Calculated properties

With MACE-MPA-0 (machine-learned potential), we obtain for Co1 Ge2 Hf2 [P4/mbm, #127] a min. optical phonon freq. at Γ (imag. as negative) of 45.94 cm^-1.
Calculations on Ba1 Pd1 Te1 [I4$_{1}$md, #109] with DFT (PBEsol) yield a min. optical phonon freq. at Γ (imag. as negative) of 47.42 cm^-1.
Calculations on Ga1 In8 Mg6 [R$\bar{3}$, #148] with PET-MAD-S 1.6 (machine-learned potential) yield a min. optical phonon freq. at Γ (imag. as negative) of 35.79 cm^-1.
Calculations on Ag2SbS3 [Imm2] with DFT (PBEsol) yield a min. optical phonon freq. at Γ (imag. as negative) of 34.16 cm^-1.
With MACE-MPA-0+D3(BJ) (machine-learned potential), we obtain for Br6 Li2 Th1 [P$\bar{3}$1m, #162] a min. optical phonon freq. at Γ (imag. as negative) of 50.19 cm^-1.
With DFT (PBEsol), we obtain for ScPdAg [Cmcm] a min. optical phonon freq. at Γ (imag. as negative) of 60.28 cm^-1.
Calculations on BaNiGe [P4/nmm] with DFT (PBEsol) yield a min. optical phonon freq. at Γ (imag. as negative) of 49.51 cm^-1.
Calculations on Co1 Fe3 Mn1 [Cmmm, #65] with DFT (PBEsol) yield a min. optical phonon freq. at Γ (imag. as negative) of 89.68 cm^-1.
With SevenNet-0 (machine-learned potential), we obtain for Mn1 W4 [I4/m, #87] a min. optical phonon freq. at Γ (imag. as negative) of 105.0 cm^-1.
With PET-OMAD-S (machine-learned potential), we obtain for Ag1 Ca1 Ga1 Mg1 [F$\bar{4}$3m, #216] a min. optical phonon freq. at Γ (imag. as negative) of 81.91 cm^-1.
Calculations on MnSi2 [I4/mmm] with SevenNet-0 (machine-learned potential) yield a min. optical phonon freq. at Γ (imag. as negative) of 174.7 cm^-1.
With PET-OMAD-S (machine-learned potential), we obtain for Mo3 Ta1 W1 [Cm, #8] a min. optical phonon freq. at Γ (imag. as negative) of 121.3 cm^-1.